Calculated properties

Compound	Case	Functional	Remark	Activation barrier (from the adsorbed state) [eV]	Transition-state energy (relative to the separated reactants) [eV]	Reverse barrier (from the adsorbed products) [eV]	Overall barrier (largest rise from any state to a later one, desorption included) [eV]
α-cristobalite SiO2(101) with 4.9 single silanols per nm²	reaction O-H* + MnCp2 → O-Mn(C5H5)* + CpH (first ligand exchange), 1.63 nm² cell	RPBE//r²SCAN+rVV10	r2SCAN+rVV10 missed its lab check on barriers; a spin crossing wasn't calculated	1.23	0.72	0.70	1.23